A neutral Zr vacancy defect in ZrTa3C4 (zirconium tantalum carbide) (space group I4/mmm, tetragonal) (pure-element reservoirs, 32-atom supercell) was studied in r²SCAN (remark: doubtful), where its defect formation energy equals 5.12 eV. A neutral Ba interstitial in BaScV2O8 (space group P-3m1) (36-atom cell, from the pure elements) was studied in BLYP (remark: doubtful: it includes the strain energy of another functional's geometry), where its defect formation energy equals -8.47 eV. Neutral Zr on the Hf site (site 1 of 2) in Al4Hf2ZrC6 (aluminum hafnium zirconium carbide) (space group R3m, rhombohedral) (pure-element reservoirs, 52-atom supercell) was studied in r²SCAN, where its defect formation energy equals 0.12 eV. Neutral Sn on the Ge site (site 1 of 2) in ordered Y4Ge2.5Sn0.5 (space group I-4, tetragonal) (pure-element reservoirs, 28-atom supercell) was studied in HSE (remark: doubtful: it includes the strain energy of another functional's geometry), where its defect formation energy equals 0.42 eV. Neutral Ir on the Al site in ordered IrGa0.75Al0.25 (space group P4/mmm, tetragonal) (pure-element reservoirs, 32-atom supercell) was studied in r²SCAN+SOC (remark: doubtful: it includes the strain energy of another functional's geometry), where its defect formation energy equals 3.66 eV. Within HSE, the neutral In self-interstitial in ordered In0.625Ga0.375As (space group Pm, monoclinic) (pure-element reservoirs, 32-atom supercell) (remark: doubtful: it includes the strain energy of another functional's geometry) is found to have a defect formation energy of 3.65 eV. The neutral P self-interstitial in BaRu2AsP (space group I4mm, tetragonal) (pure-element reservoirs, 25-atom supercell) was studied in MACE-MPA-0 (machine-learned potential) (remark: doubtful), where its defect formation energy equals 0.35 eV. Within PET-MAD-S 1.6 (machine-learned potential), a neutral In vacancy defect (site 3 of 3) in intermetallic Pd4AuIn3 (space group P4/mmm, tetragonal) (pure-element reservoirs, 32-atom supercell) is found to have a defect formation energy of 1.25 eV. Within HSE, neutral Au on the Bi site in Pd3AuBi2Sb6 (palladium gold bismuth antimonide) (space group R-3, rhombohedral) (pure-element reservoirs, 48-atom supercell) (remark: doubtful: it includes the strain energy of another functional's geometry) is found to have a defect formation energy of 0.78 eV. Within DFT-LDA, neutral Cd on the Zn site in Mg2CdZnTe4 (magnesium cadmium zinc telluride) (space group Amm2, orthorhombic) (pure-element reservoirs, 48-atom supercell) (remark: doubtful: it includes the strain energy of another functional's geometry) is found to have a defect formation energy of -0.16 eV. Within PET-MAD-S 1.6 (machine-learned potential), a neutral N interstitial in NiCuAl (space group I4mm) (27-atom cell, from the pure elements) is found to have a defect formation energy of 1.41 eV. Within optB88-vdW, a neutral Cs vacancy in CsGaBr4 (space group Pnma) (24-atom cell, from the pure elements) (remark: doubtful: it includes the strain energy of another functional's geometry) is found to have a defect formation energy of 5.51 eV. A neutral Y-on-Mg antisite (site 2 of 2) in Mg6YTi (space group P4/mmm) (32-atom cell, from the pure elements) was studied in SevenNet-l3i5 (machine-learned potential), where its defect formation energy equals 0.15 eV. Within HSE, a neutral Rh-on-Ca antisite in Ca2Rh3P (space group R-3m) (24-atom cell, from the pure elements) (remark: doubtful: it includes the strain energy of another functional's geometry) is found to have a defect formation energy of 2.31 eV. Within GGA-PBEsol, a neutral Cu vacancy defect (6-fold site) in YCu7O12 (yttrium copper oxide) (space group Im-3, cubic) (pure-element reservoirs, 40-atom supercell) is found to have a defect formation energy of 3.59 eV. Within MACE-MPA-0 (machine-learned potential), neutral Fe on the Ni site in intermetallic FeCo3Ni3 (space group P6_3/m, hexagonal) (pure-element reservoirs, 28-atom supercell) is found to have a defect formation energy of 0.24 eV. A neutral In vacancy (site 2 of 4) in In4Al3AsSb6 (space group Cm) (42-atom cell, from the pure elements) was studied in MACE-MPA-0 (machine-learned potential), where its defect formation energy equals 1.19 eV. Within r²SCAN, a neutral Co vacancy defect in intermetallic Co2Al3 (space group I4/mmm, tetragonal) (Al-rich limit, 25-atom supercell) is found to have a defect formation energy of 0.09 eV. Within rev-vdW-DF2, a neutral Se-on-Pt antisite (site 3 of 3) in SnPt3Se8 (space group P2/m) (24-atom cell, from the pure elements) (remark: doubtful: it includes the strain energy of another functional's geometry) is found to have a defect formation energy of 1.45 eV. A neutral N vacancy defect (site 3 of 4) in Ga3Al3N4P2 (space group P3m1, trigonal) (pure-element reservoirs, 36-atom supercell) was studied in r²SCAN+D3(BJ)-ATM, where its defect formation energy equals 4.34 eV. Within GGA-PBEsol, a neutral Hf vacancy defect in HfZr2V2N5 (hafnium zirconium vanadium nitride) (space group R-3m, rhombohedral) (pure-element reservoirs, 40-atom supercell) (remark: doubtful) is found to have a defect formation energy of 2.40 eV. Neutral Ag on the Au site (next to 1 Ag and 7 In) in intermetallic Au3Ag2In4 (space group P3m1, trigonal) (pure-element reservoirs, 36-atom supercell) was studied in r²SCAN+SOC (remark: doubtful: it includes the strain energy of another functional's geometry), where its defect formation energy equals 0.81 eV. Neutral Hf on the Ti site in Hf2TiN2O3 (space group Amm2, orthorhombic) (pure-element reservoirs, 48-atom supercell) was studied in GGA-PBEsol (remark: doubtful: two programs disagree under PBEsol), where its defect formation energy equals -0.98 eV. Within r²SCAN+SOC, a neutral Al vacancy defect (site 4 of 4) in intermetallic NbMoPt2Al4 (space group Pmm2, orthorhombic) (pure-element reservoirs, 32-atom supercell) (remark: doubtful: it includes the strain energy of another functional's geometry) is found to have a defect formation energy of 1.85 eV.